{"formula": "LaAgAs2", "sg": "Fmm2", "xc": "r2SCAN", "mean Bader charge (La) [e]": 1.63, "mean Bader charge (Ag) [e]": 0.01, "mean Bader charge (As) [e]": -0.82}
{"formula": "LiSrTeBr", "sg": "R-3m", "xc": "r2SCAN+rVV10", "mean Bader charge (Li) [e]": 0.88, "mean Bader charge (Sr) [e]": 1.54, "mean Bader charge (Te) [e]": -1.61, "mean Bader charge (Br) [e]": -0.81}
{"formula": "La2Ni4GeAs3", "sg": "P-4m2", "xc": "r2SCAN", "mean Bader charge (La) [e]": 1.55, "mean Bader charge (Ni) [e]": -0.19, "mean Bader charge (Ge) [e]": -0.18, "mean Bader charge (As) [e]": -0.71}
{"formula": "Hf6Zn7", "sg": "R-3m", "xc": "r2SCAN", "mean Bader charge (Hf) [e]": 0.77, "mean Bader charge (Zn) [e]": -0.66}
{"formula": "YMgRh", "sg": "P-62m", "xc": "r2SCAN", "mean Bader charge (Y) [e]": 1.57, "mean Bader charge (Mg) [e]": 1.40, "mean Bader charge (Rh) [e]": -2.97}
{"formula": "CrV2O4", "sg": "I4_1/a", "xc": "r2SCAN+U", "mean Bader charge (Cr) [e]": 1.51, "mean Bader charge (V) [e]": 1.90, "mean Bader charge (O) [e]": -1.33}
{"formula": "Fe3NiSb12", "sg": "R-3", "xc": "r2SCAN", "mean Bader charge (Fe) [e]": 0.00, "mean Bader charge (Ni) [e]": -0.27, "mean Bader charge (Sb) [e]": 0.02}
{"formula": "Nb4RhC2", "sg": "Cmcm", "xc": "r2SCAN", "mean Bader charge (Nb) [e]": 1.36, "mean Bader charge (Rh) [e]": -1.61, "mean Bader charge (C) [e]": -1.91}
{"formula": "SrSn(PO4)2", "sg": "P-3", "xc": "r2SCAN", "mean Bader charge (Sr) [e]": 1.73, "mean Bader charge (Sn) [e]": 2.74, "mean Bader charge (P) [e]": 3.88, "mean Bader charge (O) [e]": -1.53}
{"formula": "Hf4NS5", "sg": "C2/m", "xc": "r2SCAN", "mean Bader charge (Hf) [e]": 2.01, "mean Bader charge (N) [e]": -2.06, "mean Bader charge (S) [e]": -1.20}
{"formula": "ScFeCo2C", "sg": "P4/mmm", "xc": "r2SCAN", "mean Bader charge (Sc) [e]": 1.52, "mean Bader charge (Fe) [e]": 0.08, "mean Bader charge (Co) [e]": -0.13, "mean Bader charge (C) [e]": -1.35}
{"formula": "MoSi2-type FeAl2", "xc": "r2SCAN", "mean Bader charge (Fe) [e]": -2.63, "mean Bader charge (Al) [e]": 1.32}